Calculated properties

The O atom (of those within 4 Å) whose 1s level changes most at an O vacancy (charge 0) in amorphous In-Ga oxide (In:Ga = 1:5) was studied in LAK with a full core hole on r2SCAN geometries (remark: such values missed their lab check; a learned potential made the glass; some sites include a lasting rearrangement of the glass), where its 1σ dispersion of the change in X-ray absorption centroid position at the oxygen K edge over 32 sites equals 0.26 eV, its O K-edge NEXAFS centroid shift from the defect-free reference at the same atom, averaged over 4 sites with 2 Ga nearest neighbors equals -0.11 eV, its O K-edge NEXAFS centroid shift from the defect-free reference at the same atom, averaged over 15 sites with 3 Ga nearest neighbors equals -0.02 eV and its O K-edge absorption centroid shift relative to the same atom without the defect, averaged over the 11 sites coordinated by 1 In and 2 Ga equals -0.02 eV.

A hydroxyl's O at interstitial H (charge +1) in amorphous Ga-Zn oxide (Ga:Zn = 5:1) was studied in r2SCAN with half a core hole (remark: such values missed their lab check; a learned potential made the glass; some sites include a lasting rearrangement of the glass), where its 1σ dispersion of the change in X-ray absorption centroid position at the oxygen K edge over 33 sites equals 0.28 eV, its O K-edge NEXAFS centroid shift from the defect-free reference at the same atom, averaged over 24 sites with 2 Ga nearest neighbors equals 1.46 eV, its O K-edge absorption centroid shift relative to the same atom without the defect, averaged over the 3 sites coordinated by 2 Ga and 1 Zn equals 1.00 eV and its O K-edge absorption centroid shift relative to the same atom without the defect, averaged over the 4 sites coordinated by 1 Ga and 1 Zn equals 1.26 eV.

The O atom (of those within 4 Å) whose 1s level changes most at an O vacancy (charge 0) in low-density a-InGaZnO₄ model with ρ = 4.75 g·cm⁻³ was studied in LAK with a full core hole on r2SCAN geometries (remark: such values missed their lab check; a learned potential made the glass; some sites aren't minima in HSE06; some sites include a lasting rearrangement of the glass), where its 1σ dispersion of the change in X-ray absorption centroid position at the oxygen K edge over 32 sites equals 0.19 eV, its O K-edge absorption centroid shift relative to the same atom without the defect, averaged over the 5 sites coordinated by 2 In and 1 Ga equals 0.11 eV, its O K-edge absorption centroid shift relative to the same atom without the defect, averaged over the 5 sites coordinated by 2 In and 1 Zn equals 0.08 eV and its per-atom defect-induced shift of the O K-edge centroid, averaged over the 6 O sites coordinated by 1 In, 1 Ga and 1 Zn equals -0.04 eV.